Simulation summary

Within PET-OMat-S (machine-learned potential), a (11$\bar{2}$0) slab of rhombohedral GaAl$_{4}$As$_{3}$Sb$_{2}$ (space group R3m) (4.2 Å thick) is found to have a surface energy of 0.46 J/m2.
Within DFT (PBE), a (10$\bar{1}$0) slab of hexagonal CoZn (space group P6$_{3}$/mmc) (4.5 Å thick) is found to have a surface energy of 1.18 J/m2.
A (100) slab of orthorhombic CoPtSi$_{2}$ (space group Pmn2$_{1}$) (8.6 Å thick) was studied in PW91 (remark: doubtful: it includes the strain energy of another functional's geometry), where its surface energy equals 2.07 J/m2.
Within AM05, a (110) slab of monoclinic WMoSi$_{4}$ (space group C2/m) (11.8 Å thick) (remark: doubtful: it includes the strain energy of another functional's geometry) is found to have a surface energy of 2.60 J/m2.
Within DFT (r2SCAN), the (11-20) surface of LiMoC2 (space group R-3m) (4.6 Å film) is found to have a surface energy of 1.67 J/m2.
The (110) surface of AuIn4 (space group Ccce) (11.3 Å film) was studied in DFT (r2SCAN), where its surface energy equals 0.53 J/m2.
A (0001) slab of α-Ti (9.2 Å thick) was studied in WC (remark: doubtful: it includes the strain energy of another functional's geometry), where its surface energy equals 2.14 J/m2. When Ti (P63/mmc) is measured, the mean surface energy is 1.7 J/m².
The (110) surface of RhAl3 (space group P4/mmm) (6.0 Å film) was studied in DFT (LDA) (remark: doubtful: it includes the strain energy of another functional's geometry), where its surface energy equals 1.69 J/m2.
A (110) slab of tetragonal Sc$_{4}$InN$_{5}$ (space group I4/mmm) (4.5 Å thick) was studied in DFT (PBEsol), where its surface energy equals 1.19 J/m2.
Within DFT (r2SCAN), a (11$\bar{2}$0) slab of rhombohedral In$_{2}$Ga$_{3}$PAs$_{4}$ (space group R3m) (8.2 Å thick) is found to have a surface energy of 0.63 J/m2.
Within PET-OMat-S (machine-learned potential), a (11$\bar{2}$0) slab of trigonal Ga$_{3}$AlAs$_{4}$ (space group P3m1) (4.0 Å thick) is found to have a surface energy of 0.45 J/m2.
an Al$_{2}$GaInN$_{4}$(100) slab (space group I$\bar{4}$, tetragonal) (4.6 Å thick film) was studied in DFT (PBE) (remark: doubtful: it includes the strain energy of another functional's geometry), where its surface energy equals 2.10 J/m2.
Within rev-vdW-DF2, the (10-10) surface of hexagonal Pd2Ge (space group P-62m) (11.5 Å film) (remark: doubtful: it includes the strain energy of another functional's geometry) is found to have a surface energy of 1.51 J/m2.
A (010) slab of orthorhombic MgZnO$_{2}$ (space group Pmc2$_{1}$) (5.6 Å thick) was studied in rigid-ion Morse (force field), where its surface energy equals 1.21 J/m2.
Within PET-OMat-S (machine-learned potential), a (0001) slab of hexagonal Rb$_{3}$Bi (space group P6$_{3}$/mmc) (5.8 Å thick) is found to have a surface energy of 0.14 J/m2.
A (100) slab of tetragonal Co$_{2}$NiSi$_{6}$ (space group I4/mmm) (5.7 Å thick) was studied in DFT (PBE), where its surface energy equals 1.62 J/m2.